{"formula": "rhombohedral InAlNAs", "sg": "R3m, #160", "xc": "GGA-PBEsol", "calculated band gap [eV]": 0.00}
{"formula": "HfO2", "sg": "P42/nmc", "case": "-3% biaxial strain in the (001) plane", "experimental value": "unstrained HfO2 (phase not stated): band gap = 5.9 eV", "xc": "rSCAN", "calculated band gap [eV]": 5.28}
{"formula": "K2Sn2AsSb", "sg": "P3m1", "case": "-1% uniaxial strain along [1-100]", "xc": "PET-OMAD-S+D3(BJ) (machine-learned potential)", "energy relative to the unstrained cell [meV/atom]": 0.362, "uniaxial stress, positive in tension [GPa]": -0.372}
{"formula": "PbGeO4", "sg": "Cmmm", "xc": "DFT-LDA", "formation energy [eV per atom]": -1.55}
{"formula": "tetragonal RbSr₂V₃O₁₀", "sg": "P4/mmm, #123", "xc": "PBE+U", "magnetic moment [μB per atom]": 0.00}
{"formula": "trigonal Pb₂SnI₆", "sg": "P-3m1, #164", "case": "-1.5% biaxial strain in the (0001) plane", "xc": "rVV10", "lowest optical phonon at the zone centre (negative if imaginary) [cm⁻¹]": 14.76}
{"formula": "tetragonal Bi₂TlAlO₆", "sg": "P4/mmm, #123", "xc": "GGA-PBE", "volume [Å³ per atom]": 13.5}
{"formula": "TaNbW2S8", "sg": "Cmmm", "xc": "PET-OMAD-S (machine-learned potential)", "volume [Å³ per atom]": 18.8}